According to r2SCAN meta-GGA, CaLa11 (#191) has an incompressibility of 24 GPa.
According to r2SCAN shifted to the HSE06 gap, RbRa2IO6 (R-3) has an absorption threshold for vertical transitions at α = 1 μm⁻¹ of 5.24 eV, a calculated energy difference ΔE (absorption onset minus band gap) of 0.77 eV, an absorption threshold for vertical transitions at α = 10 μm⁻¹ of 6.06 eV, a coefficient of direct absorption for 589 nm light of 0.00 per μm and an ideal solar cell efficiency for a 0.5 μm thick absorber with direct absorption only of 0.0 %.
According to r2SCAN meta-GGA, Sc2Se (#164) has a reflectivity (450 nm) of 34 %, a reflectivity (550 nm) of 38 %, a reflectivity (633 nm) of 40 % and a reflectivity (650 nm) of 40 %.
According to r2SCAN+U, AmBaO4V (#107) has an Am spin moment magnitude (with SOC) of 5.55 μ_B, a V spin moment magnitude (with SOC) of 1.33 μ_B and a net spin magnetic moment including spin–orbit interaction of 7.84 μB per formula unit.
At the r2SCAN+rVV10 level, C12H8N2O4S2 (#15) shows a V_zz(N) of -2.41 ×10²¹ V/m², an EFG asymmetry parameter η at the N site of 0.16, a N quadrupolar coupling magnitude of 1.19 MHz, a highest-frequency N NQR line of 0.940 MHz, a V_zz(S) of -24.8 ×10²¹ V/m² and an EFG asymmetry parameter η at the S site of 0.80.
According to r2SCAN meta-GGA, rock-salt EuO has a net magnetic moment μ of 3.49 Bohr magnetons per atom. As measured, it has a saturation moment per atom of 3.45 μB.
According to HSE06 hybrid DFT, AgF6InSr (#102) has a calculated smallest direct band-gap energy E_g,dir of 4.27 eV and a calculated band gap in the presence of spin-orbit coupling of 4.05 eV.
According to r2SCAN+rVV10, Cl8Na2PaPb (#10) has an electron effective mass m* of 43.00 m0.
According to r2SCAN meta-GGA, Pd12SbY3 (#123) has an Y 4d orbital occupancy per atom of 2.0, a DOS-weighted average of E − E_F over occupied Y 4d states of -2.81 eV, a Pd 4d orbital occupancy per atom of 9.3, a DOS-weighted average of E − E_F over occupied Pd 4d states of -2.71 eV, a Sb 5s orbital occupancy per atom of 1.6 and a DOS-weighted average of E − E_F over occupied Sb 5s states of -9.94 eV.
According to r2SCAN meta-GGA, Al4Pd5Ti (#123) has a density of states at the Fermi energy of 0.45 per eV per atom.
According to r2SCAN+U, A-site-ordered perovskite Cu3Mn4O12Sm has a ΔE_f of -1.86 eV/atom.
At the r2SCAN meta-GGA level, Ca2Ga5Pd5 (#47) shows a width of the photon-energy range with hyperbolic dispersion of 0.00 eV and a mean imaginary dielectric constant ε₂ due to interband transitions at wavelengths of 800 to 2500 nm of 42.